[r²SCAN+U+rVV10] K2CoI3Br in P21/m: largest local spin moment inside an integration sphere = 2.56 Bohr magnetons
[DFT-r2SCAN] CDyF2Ho in P3m1, No. 156: ab-plane effective electron mass = 0.46 m_e, m_e* along c = 0.85 m_e
[DFT-r2SCAN] TiPd6Au in P4/mmm: average Bader volume of Ti = 9.6 Å³, average Bader volume of Pd = 15.7 Å³, average Bader volume of Au = 17.3 Å³
[r²SCAN+U] Cs2F6MoNa in Fm-3m, No. 225: Weiss temperature = -1.3 K
[r²SCAN+rVV10] Cl2Cr2SSe in Pmm2, No. 25: in-plane effective electron mass m*_e,∥ = 0.33 m_e, electron DOS effective mass = 2.3 m_e, effective conduction band density of states (300 K) = 8.9e+19 cm⁻³, splitting between the lowest CB and the next like-spin CB = 0.01 eV, energy separation to the opposite-spin conduction band minimum = 1.19 eV, effective mass (holes) = 0.61 m_e
[DFT-r2SCAN] CuSnY in Pnma, No. 62: dip position in the reflection spectrum = 440 nm, reflectance at the local minimum of the reflection spectrum = 42 %
[DFT-HSE06] B2FeGeO6 in P-1, No. 2: calculated band gap = 3.94 eV
[DFT-r2SCAN] Mg2RhZn6 in P-3m1, No. 164: average partial charge on magnesium by Bader partitioning = 1.58 e, average partial charge on rhodium by Bader partitioning = -1.78 e, average partial charge on zinc by Bader partitioning = -0.23 e
[r²SCAN+rVV10] F8Sn2U in C2/m, No. 12: electron DOS effective mass = 13 m_e, effective conduction band density of states (300 K) = 1.2e+21 cm⁻³, splitting between the lowest CB and the next like-spin CB = 0.10 eV, energy separation to the opposite-spin conduction band minimum = 0.95 eV, effective mass (holes) = 26 m_e, hole DOS mass m_dh = 13 m_e
[DFT-r2SCAN] Ga2Ra in P6/mmm, No. 191: Ga 4s PDOS per atom integrated over occupied states = 1.2, occupied Ga 4s band center relative to the Fermi level = -6.22 eV, Ga 4p PDOS per atom integrated over occupied states = 2.5, occupied Ga 4p band center relative to the Fermi level = -2.19 eV
[DFT-r2SCAN] Ba2F8Np in C2/m, No. 12: magnetic polarization J = 0.20 T
[r²SCAN+rVV10] ordered BaMg0.5Zn0.5Sb2 in I-4m2, No. 119: R(450 nm) = 37 %, R(550 nm) = 28 %, R(633 nm) = 23 %, R(650 nm) = 23 %